Computed values

With r2SCAN+rVV10, we obtain for the (100) cesium nitrite surface (space group Cmcm) a valence band maximum below the vacuum level of 4.34 eV.
Calculations on the (110) double perovskite barium magnesium tungstate surface with r²SCAN yield a γ_surf of 1.16 J m⁻².
With r2SCAN+rVV10, we obtain for the (10-14) surface of alpha-AlF3 (space group R-3c) a γ_surf of 1.34 J m⁻².
With r2SCAN+rVV10, we obtain for hexagonal InGaO3 (space group P63/mmc) a ΔHf of -2.03 eV atom⁻¹.
With r²SCAN, we obtain for TlPb2Br4Cl3 (space group C2/m) an average volume per atom of 30.4 Å^3/atom.
Calculations on Al3Sc with 3.7% Hf substituted for Sc with PBE yield an antiphase boundary energy on the slip plane of 517 mJ/m², an energy per unit area of an APB on the cross-slip plane of 381 mJ/m² and a solute-induced lattice strain Δa/a of -0.114 %.
Calculations on Si: silicon with 1 Cu, 1 Si and 2 H added, in charge state +1, structure d75f46 with PBEsol yield an E_rel (start = 0) of -0.52 eV.
Calculations on Ta3Ru2CuSn3 (space group Cc) with r²SCAN yield an average volume per atom of 19.3 Å^3/atom.
With LDA against the same mixture, we obtain for Rh3Ge7 (space group Im-3m) (compare: mixture) an E(compound) − E(competing-phase mixture) in DFT-LDA of -21 meV/atom.
With r²SCAN, we obtain for the (10-10) surface of Zr5SiSb3 (space group P63/mcm) a γ_surf of 1.20 J m⁻².
Calculations on Ni3As2S2 (space group P-3m1) with r²SCAN yield a net magnetization of 0.00 μB/atom.
Calculations on ZnCs2O2 (space group Ibam) with r²SCAN yield an average volume per atom of 22.6 Å^3/atom.
With r2SCAN+rVV10, we obtain for Ta2O3F4 (space group Cmcm) a net magnetization of 0.00 μB/atom.
Calculations on SnTi7Pb2O20 (space group Cmm2) with r2SCAN+rVV10 yield a ΔHf of -2.73 eV atom⁻¹.
With r2SCAN+rVV10, we obtain for the (001) surface of CsLaRh4As4 (space group P4/mmm) a γ_surf of 0.48 J m⁻².
With r²SCAN, we obtain for CsBr2F (space group P4mm) a computed min. direct gap of 2.24 eV.